We ran DFT-PBEsol on calcite (CaCO3) and found that its formation energy from the elements is -2.36 eV/atom. When it is measured, the formation enthalpy is -1206.9 kJ/mol, or -2.5018 eV/atom (calcite, 298 K).
We ran rVV10 on Cu3Ir4Pb2 in No. 164 and found that its formation energy from the elements is 0.40 eV/atom.
We ran DFT (LDA) on Pb3SnS4 in No. 123 and found that its formation energy from the elements is -0.59 eV/atom.
We ran PET-OMat-S (machine-learned potential) on In4GaBAs6 in No. 21 and found that its formation energy from the elements is -0.09 eV/atom.
When MgLuAu2Zn2 in No. 164 is calculated with DFT-PBEsol, the formation energy from the elements is -0.54 eV/atom.
When Ge5C in No. 44 is calculated with SevenNet-l3i5 (machine-learned potential) (remark: doubtful: it relaxed to a cell whose proportions differ from the given one's by over 8%), the formation energy from the elements is 0.31 eV/atom.
When K2TlVSe4 in No. 121 is calculated with DFT-PBEsol, the formation energy from the elements is -0.84 eV/atom.
We ran DFT (LDA) on BaPAs in No. 11 (remark: doubtful: it includes the strain energy of another functional's geometry) and found that its formation energy from the elements is -0.78 eV/atom.
We ran DFT-HSE06 on Ta8AlGaGe2 in P422 and found that its formation energy from the elements is -0.38 eV/atom.
When BiIn2SbTe6 in No. 6 is calculated with DFT-r2SCAN (remark: doubtful: it includes the strain energy of another functional's geometry), the formation energy from the elements is -0.29 eV/atom.
We ran DFT-r2SCAN on NaCuAl2O4 in R-3m (1 + 1 superlattice) and found that its formation energy from the elements is -2.45 eV/atom.
When Pb3Ge5 in No. 25 is calculated with r2SCAN+rVV10 (remark: doubtful: it includes the strain energy of another functional's geometry), the formation energy from the elements is 0.22 eV/atom.
We ran r2SCAN-L on Ti3NbSi8 in Cm (remark: doubtful: it includes the strain energy of another functional's geometry) and found that its formation energy from the elements is -0.42 eV/atom.
We ran r2SCAN+D3(BJ) on CaSeS in No. 63 and found that its formation energy from the elements is -1.45 eV/atom.
We ran DFT (LDA) on Cd5HgTe6 in No. 157 (remark: doubtful: it includes the strain energy of another functional's geometry) and found that its formation energy from the elements is -0.30 eV/atom.
We ran DFT-r2SCAN on Nb4Mo3Ni in Pmmm and found that its formation energy from the elements is -0.09 eV/atom.
We ran DFT-r2SCAN on Pb2ZnSSe2 in No. 44 and found that its formation energy from the elements is -0.58 eV/atom.
When Ag2ZnSiTe4 in I-42m is calculated with MACE-MPA-0 (machine-learned potential), the formation energy from the elements is -0.19 eV/atom.
We ran rVV10 on PdGeS3 in No. 12 and found that its formation energy from the elements is -0.45 eV/atom.
When Ag2GaBSe4 in No. 82 is calculated with vdW-DF3-opt2 (remark: doubtful: it includes the strain energy of another functional's geometry), the formation energy from the elements is -0.24 eV/atom.
We ran DFT-r2SCAN on Sn2Se5 in No. 12 and found that its formation energy from the elements is -0.14 eV/atom.
We ran DFT-r2SCAN on Ca3SiF2 in No. 63 and found that its formation energy from the elements is -2.33 eV/atom.
We ran TPSS on TiPd5Zn in No. 123 and found that its formation energy from the elements is -0.43 eV/atom.
We ran DFT-HSE06 on InPO2S2 in No. 1 and found that its formation energy from the elements is -1.25 eV/atom.
When Ti3Ru3IrRh2Al3 in No. 44 is calculated with DFT-HSE06, the formation energy from the elements is -1.26 eV/atom.
When Zr2SeS in Imma is calculated with DFT-PBEsol, the formation energy from the elements is -1.44 eV/atom.
When ordered GeS0.5Se1.5 in No. 2 is calculated with DFT-r2SCAN (remark: doubtful: it includes the strain energy of another functional's geometry), the formation energy from the elements is -0.17 eV/atom.
We ran DFT (LDA) on Na2PtI6 in No. 148 and found that its formation energy from the elements is -0.99 eV/atom.
We ran DFT-r2SCAN on Al6Si5 in No. 167 and found that its formation energy from the elements is 0.14 eV/atom.
When Hf3TaC4 in No. 47 is calculated with r2SCAN-L (remark: doubtful: it includes the strain energy of another functional's geometry), the formation energy from the elements is -1.05 eV/atom.
When Zn3SSeTe in No. 8 is calculated with DFT-r2SCAN, the formation energy from the elements is -0.77 eV/atom.
When ordered Zr0.5Hf1.5AlC in No. 156 is calculated with DFT-HSE06 (remark: doubtful: it includes the strain energy of another functional's geometry), the formation energy from the elements is -0.80 eV/atom.